compound, system, functional, remark, result
bare rutile SnO2(110), "ordered monolayer of the amine C4H11N (R-NH2 → RNH2*, R = butyl)", rev-vdW-DF2, "this kind of calculation missed its lab check; sensitive to the slab's thickness; at one density or more, not every molecule is bonded to the surface", "packing density with the lowest energy per molecule among 2.33, 3.11 and 4.66 2.33 molecules/nm²"
O diffusion along the Σ7 (0001) twist grain boundary in hcp Ru, -, r²SCAN, this method missed its lab check, ΔE for moving the solute from its most stable bulk Ru site to the segregation site (negative = downhill) -1.23 eV